DFT results

Ni (Fm-3m), Rh substituting for Ni, 1 in 27 by r²SCAN → DOS within ~0.4 eV of EF 1.170 states/eV per atom, spin polarization ratio near the Fermi energy -74.79 %, maximum local spin moment 0.855 μ_B
BaCaPt (P4/nmm, no. 129), (001) surface, 16.1 Å film by BEEF-vdW → DOS within ~0.2 eV of EF 0.392 states/eV per atom
Ir₃Zn (Imm2, no. 44), (100) surface, 5.4 Å film by LDA → work function 4.87 eV
Hf₃Rh₂CuGaAl₂ (Amm2, no. 38), (010) surface, 12.4 Å film by HSE06 → work function 4.10 eV
SrMgGa4 (P-6m2), (11-20) surface, 6.6 Å film by vdW-DF3-opt2 (remark: doubtful: it includes the strain energy of another functional's geometry) → E_surf 0.77 J/m^2
U₂Ir₂Sn (P4/mbm, no. 127), neutral Sn vacancy, 30-atom cell, from the pure elements by MACE-MPA-0 (machine-learned potential) → formation enthalpy 2.02 eV
Ti₅In₂Sb (I4/mmm, no. 139), (100) surface, 10.4 Å film by GGA-PBEsol → DOS within ~0.2 eV of EF 1.016 states/eV per atom
Ta₂Co (I4/mcm, no. 140), Ti-on-Ta substitution, 1 in 16 by TM (remark: doubtful: it includes the strain energy of another functional's geometry) → substitution energy 0.07 eV
CaMnF₆ (R3̄, no. 148), Sn-on-Ca substitution, 1 in 4 by HSE06 → calculated widest band gap in the vicinity of the Fermi level 3.116 eV, calculated E_gap (HOMO-LUMO) 0.000 eV, total magnetic moment per cell 14 μ_B, maximum local spin moment 3.506 μ_B
Hf4BC3 (Pm-3m), N substituting for B, 1 in 4 by GGA-PBEsol → substitution energy -3.83 eV
AuCu3-type UAl₃, Sn-on-Al substitution, 1 in 24 by MACE-MPA-0 (machine-learned potential) (remark: not the ground state) → substitution energy 0.00 eV
Mo₄Se₂STe₅ (Cm, no. 8) by rev-vdW-DF2 → ΔHf -0.40 eV atom⁻¹
LaY₃Ag₂ (P4/mmm, no. 123) by MACE-MPA-0 (machine-learned potential) → arithmetic mean of the Voigt and Reuss shear moduli 24.09 GPa, Young's modulus (Voigt–Reuss–Hill average) 60.98 GPa, elastic constant C11 78.19 GPa, elastic constant C12 32.05 GPa, elastic constant C13 30.47 GPa, elastic constant C33 54.28 GPa
CoAl₂Si₂ (C2/m, no. 12), (010) surface, 3.7 Å film by LDA (remark: doubtful: it includes the strain energy of another functional's geometry) → E_surf 1.67 J/m^2
LaScB₂O₆ (R3̄, no. 148), Hf-on-Sc substitution, 1 in 4 by TASK → total magnetic moment per cell 0.996 μ_B, maximum local spin moment 0.239 μ_B
FrRb4H5 (Immm), (100) surface, 8.5 Å film by r²SCAN → E_vac − E_VBM 3.23 eV
Li₄V₄Os₄Sn₃Pb (P4̄3m, no. 215) by PBEsol+DMFT → maximum long-time d-shell magnetic moment in the paramagnetic phase 0.043 μ_B, highest instantaneous on-site magnetic moment of the d electrons 1.861 μ_B
Na3CrCl6 (P-31c), Se substituting for Cl, 1 in 24 by GGA-PBEsol → substitution energy 2.63 eV
PtPdNi4 (F-43m), neutral Pd vacancy, 24-atom cell by r2SCAN+rVV10 → DOS within ~0.4 eV of EF 1.139 states/eV per atom, spin polarization ratio near the Fermi energy -75.42 %, total magnetic moment per cell 15.26 μ_B, maximum local spin moment 0.929 μ_B
Cu3SbSe4 (I-42m), Si substituting for Cu (site 2 of 2), 1 in 24 by WC (remark: doubtful: it includes the strain energy of another functional's geometry) → substitution energy -0.11 eV
CsPdCl3 (Ibam), (010) surface, 13.6 Å film by GGA-PBEsol → E_vac − E_VBM 5.49 eV
InAuZrTe₃ (P2₁/m, no. 11), (010) surface, 8.1 Å film by HSE06 → E_vac − E_VBM 5.25 eV
In3AlP2As2 (Cmm2) by LDA → harmonic average of the effective mass of holes over crystal directions 0.113 m0
Au₂Pd₃Sn₂ (C2/m, no. 12) by GGA-PBEsol → DOS within ~0.2 eV of EF 0.311 states/eV per atom
Zn₃SeTe₂ (Cc, no. 9), (010) surface, 6.3 Å film by Stillinger-Weber (force field) → E_surf 0.80 J/m^2
InSiS₃ (P3̄1m, no. 162), Al-on-Si substitution, 1 in 6 by r2SCAN+D3(BJ) → lattice parameter a 6.233 Å, lattice constant c 6.511 Å, mean dopant–neighbour distance over the 4 closest atoms 2.284 Å, relative change in volume per atom 0.865 %
Ba3CuIn (C2/m) by GGA-PBEsol → volume 39.6 Å³/atom
Ca2GeO4 (Fddd), B substituting for Ge, 1 in 4 by r2SCAN+D3(BJ) → total magnetic moment per cell 1 μ_B, maximum local spin moment 0.193 μ_B
Ti₃PtC₂ (P6₃/mmc, no. 194) by HSEsol → DOS within ~0.4 eV of EF 0.405 states/eV per atom
ScAgGa (Immm, no. 71) by SevenNet-0 (machine-learned potential) → softest optical mode frequency at q = 0 (negative if unstable) 25.20 cm^-1
Au₃Cu₂ (I4/mmm, no. 139), (110) surface, 6.0 Å film by r²SCAN → avg. NN distance rNN 2.646 Å, film thickness (nucleus to nucleus) 4.070 Å, shortest interatomic distance 2.618 Å
Zr₅NO₂ (C2/c, no. 15) by MVS → DOS within ~0.4 eV of EF 0.416 states/eV per atom